First-principles data

Compound	Theory	Specific interface energy γi [J/m^2]
Sc2Sb/H-terminated diamond(110) Schottky junction	r2SCAN	-0.40
ErZn12/AlN(10-10) Schottky junction	r2SCAN	1.95
MoSi2/AlGaSb2(110) Schottky junction	r2SCAN	1.60
Zr2Pd/AlGaAs2(110) Schottky junction	r2SCAN	-0.06
NiSi/β-Ga2O3(001) Schottky junction	r2SCAN	0.87
ZrVSi/H-terminated diamond(110) Schottky junction	r2SCAN	0.62
IrO2 on BP(001)	r2SCAN	-2.09
Y3Au2/ZnS(001) Schottky junction	r2SCAN	-2.33
TiH2/AlGaN2(000-1) Schottky junction	r2SCAN	-0.78
Ru2Si on Si(001), with segregated La	r2SCAN	-0.48
TiAl/Ge(110) Schottky junction	r2SCAN	0.42
NbGa3 on GaN(0001)	r2SCAN	1.26
TiZn3/β-Ga2O3(100) Schottky junction	r2SCAN	-1.89
TiB2/AlGaAs2(001) Schottky junction	r2SCAN	2.25
Ni2Si/Si(111) Schottky junction, with segregated Se	r2SCAN	0.81
Cr3Ga/ZnO(10-10) Schottky junction	r2SCAN	1.40